DFT results

crystal & symmetry & case & functional & volume [Å³ per atom] \\
\hline
BaSrNb$_{2}$O$_{6}$ & P4/mmm, no. 123 & - & DFT-PBE & 13.7 \\
ordered Sn$_{0.5}$Si$_{0.5}$O$_{2}$ & P2$_{1}$/c, no. 14 & under 7.5 GPa & PET-OMAD-S+D3(BJ) (machine-learned potential) & 9.4 \\
NaMnTi$_{2}$F$_{11}$ & C2/m, no. 12 & - & PBE+U & 13.7 \\
PbCdSnTe$_{3}$ & Cm, no. 8 & uniaxially strained by +4.5% along [100] & DFT-PBEsol & 31.4 \\
Y$_{4}$Sb$_{2}$Se$_{3}$ & P$\bar{4}$3m, no. 215 & - & DFT (LDA) & 33.5 \\
HgSiBi$_{2}$ & P3m1, no. 156 & under 3 GPa & DFT-PBE & 33.5 \\
In$_{5}$Ga$_{2}$PAs$_{6}$ & R3m, no. 160 & +0.75% (0001) biaxial strain & GFN1-xTB (tight binding) & 26.3 \\
Fe$_{3}$CoS$_{2}$Se$_{2}$ & Pm, no. 6 & - & DFT-PBEsol & 13.0 \\